DFT results

A (010) film of In5Ge (about 8 Å thick) was studied in hybrid DFT (HSE06), where its density of states within about 0.2 eV of the Fermi energy equals 0.352 states/eV per atom.
Within N12, a two-dimensional structure of monoclinic NbMo₂Se₄Te₂ (space group Cm) (thickness of 2 layers) is found to have a density of states within about 0.2 eV of the Fermi energy of 0.600 states/eV per atom.
The (11-20) face of hexagonal LuAuSi (space group P-6m2) (t_film = 8.5 Å) was studied in DFT (r2SCAN), where its density of states within about 0.2 eV of the Fermi energy equals 0.490 states/eV per atom.
tetragonal Pd₇In (space group I4/mmm) was studied in DFT (r2SCAN), where its density of states within about 0.2 eV of the Fermi energy equals 1.171 states/eV per atom.
The (110) face of monoclinic SrCu₃Ge₂ (space group C2/m) (t_film = 11.6 Å) was studied in hybrid DFT (HSE06), where its density of states within about 0.2 eV of the Fermi energy equals 0.349 states/eV per atom.
Within DFT-PBEsol, tetragonal Co₈In (space group I4/mmm) is found to have a density of states within about 0.2 eV of the Fermi energy of 0.998 states/eV per atom, a spin polarisation in the vicinity of the Fermi level of -59.12 %, a GH of 89.67 GPa, a Young's modulus (Voigt–Reuss–Hill average) of 234.4 GPa, a c11 of 316.8 GPa and a c12 of 128.3 GPa.
The (110) face of tetragonal Zr₃TiRh₄ (space group P4/mmm) (t_film = 11.0 Å) was studied in optB88-vdW, where its density of states within about 0.2 eV of the Fermi energy equals 0.936 states/eV per atom.
Within r²SCAN+D4, the (101) face of tetragonal CaCu₄Zn₂ (space group I4/mmm) (t_film = 7.8 Å) is found to have a density of states within about 0.2 eV of the Fermi energy of 0.405 states/eV per atom.
Within vdW-DF3-opt1, the (0001) face of rhombohedral YPt₂Pd₃ (space group R-3m) (t_film = 7.0 Å) (remark: doubtful) is found to have a density of states within about 0.2 eV of the Fermi energy of 0.992 states/eV per atom.
Within MS-PBEl, the (110) face of monoclinic FeAuSb₄ (space group P2/m) (t_film = 9.4 Å) is found to have a density of states within about 0.2 eV of the Fermi energy of 0.345 states/eV per atom.
A (110)-oriented slab of Y₄AgAl₃ (t ≈ 10 Å, outermost Al atoms replaced with Cd) was studied in DFT-PBEsol, where its density of states within about 0.2 eV of the Fermi energy equals 0.883 states/eV per atom.
VRuCoGa (space group P4mm) was studied in MVS, where its density of states within about 0.2 eV of the Fermi energy equals 0.608 states/eV per atom, its mean Fermi speed equals 1.896 10⁵ m/s, its spin polarisation in the vicinity of the Fermi level equals 81.10 % and its maximum local spin moment equals 1.064 μ_B.
The (001) face of tetragonal MgLaSn (space group I4/mmm) (t_film = 8.2 Å) was studied in DFT (r2SCAN), where its density of states within about 0.2 eV of the Fermi energy equals 0.184 states/eV per atom.
Within HISS, the (100) face of tetragonal LaCu₂GaGe (space group P4/nmm) (t_film = 4.2 Å) is found to have a density of states within about 0.2 eV of the Fermi energy of 0.702 states/eV per atom.
Within DFT (r2SCAN), a two-dimensional structure of monoclinic SnMoSe₃Te (space group Pm) (layer count 1) is found to have a density of states within about 0.2 eV of the Fermi energy of 0.369 states/eV per atom.
Within SG4, tetragonal Hf₅NbIn₂ (space group I4/mmm) is found to have a density of states within about 0.2 eV of the Fermi energy of 0.872 states/eV per atom.